First-principles data

Ga₂In₆Ag [C2/m] by r2SCAN → Ag 4d electron count per atom (filled states) 9.7, mean energy of the filled silver 4d states measured from the Fermi level -5.35 eV, In 5s electron count per atom (filled states) 1.3, mean energy of the filled indium 5s states measured from the Fermi level -4.60 eV, In 5p electron count per atom (filled states) 1.7, mean energy of the filled indium 5p states measured from the Fermi level -3.64 eV
IrRhY₂Si₂ [Pmc2₁] by r2SCAN → Si 3p electron count per atom (filled states) 2.9, mean energy of the filled silicon 3p states measured from the Fermi level -3.44 eV
SnPt₂Y [Cmcm] by r2SCAN → Y 4d electron count per atom (filled states) 2.0, mean energy of the filled yttrium 4d states measured from the Fermi level -2.93 eV, Pt 5d electron count per atom (filled states) 9.0, mean energy of the filled platinum 5d states measured from the Fermi level -3.35 eV, Sn 5s electron count per atom (filled states) 1.4, mean energy of the filled tin 5s states measured from the Fermi level -7.96 eV
BiBa₃As [Cmmm] by r2SCAN+rVV10 → As 4s electron count per atom (filled states) 1.8, mean energy of the filled arsenic 4s states measured from the Fermi level -9.43 eV, As 4p electron count per atom (filled states) 5.0, mean energy of the filled arsenic 4p states measured from the Fermi level -1.54 eV
Pt₁₀LaBa [Pmmm] by r2SCAN → Pt 5d electron count per atom (filled states) 9.0, mean energy of the filled platinum 5d states measured from the Fermi level -3.18 eV
In₂Ti₂Mg [P4/mbm] by r2SCAN → Ti 3d electron count per atom (filled states) 3.0, mean energy of the filled titanium 3d states measured from the Fermi level -1.07 eV, In 5s electron count per atom (filled states) 1.2, mean energy of the filled indium 5s states measured from the Fermi level -6.01 eV, In 5p electron count per atom (filled states) 2.7, mean energy of the filled indium 5p states measured from the Fermi level -2.54 eV
CsHoSiS4 [P212121] by r2SCAN+rVV10 → Cs 5p electron count per atom (filled states) 6.0, normalized first moment of the occupied Cs 5p projected density of states about the VBM -7.36 eV, Ho 5d electron count per atom (filled states) 1.7, Si 3p electron count per atom (filled states) 2.2, S 3p electron count per atom (filled states) 4.8, normalized first moment of the occupied S 3p projected density of states about the VBM -1.81 eV
In₂Ti₃Sc₃ [Pm] by r2SCAN → Sc 3d electron count per atom (filled states) 1.9, mean energy of the filled scandium 3d states measured from the Fermi level -1.32 eV, Ti 3d electron count per atom (filled states) 2.8, mean energy of the filled titanium 3d states measured from the Fermi level -1.10 eV, In 5s electron count per atom (filled states) 1.2, mean energy of the filled indium 5s states measured from the Fermi level -5.98 eV
AuNiS₂ [R-3m] by r2SCAN → Ni 3d electron count per atom (filled states) 8.5, mean energy of the filled nickel 3d states measured from the Fermi level -2.83 eV, Au 5d electron count per atom (filled states) 9.5, mean energy of the filled gold 5d states measured from the Fermi level -3.57 eV, S 3p electron count per atom (filled states) 4.6, mean energy of the filled sulfur 3p states measured from the Fermi level -4.10 eV
Sc6Ru5Al [Immm] by r2SCAN → Sc 3d electron count per atom (filled states) 1.8, mean energy of the filled scandium 3d states measured from the Fermi level -1.87 eV, Ru 4d electron count per atom (filled states) 7.6, mean energy of the filled ruthenium 4d states measured from the Fermi level -1.80 eV, Al 3p electron count per atom (filled states) 2.5, mean energy of the filled aluminum 3p states measured from the Fermi level -2.29 eV
PbSiH2F8 [C2/m] by r2SCAN+rVV10 → Pb 6s electron count per atom (filled states) 1.9, normalized first moment of the occupied Pb 6s projected density of states about the VBM -4.13 eV, Pb 6p electron count per atom (filled states) 0.6, normalized first moment of the occupied Pb 6p projected density of states about the VBM -3.23 eV, Si 3p electron count per atom (filled states) 0.6, normalized first moment of the occupied Si 3p projected density of states about the VBM -4.41 eV
AgPdTe4 [P2/m] by r2SCAN+rVV10 → Te 5p electron count per atom (filled states) 4.2, mean energy of the filled tellurium 5p states measured from the Fermi level -3.28 eV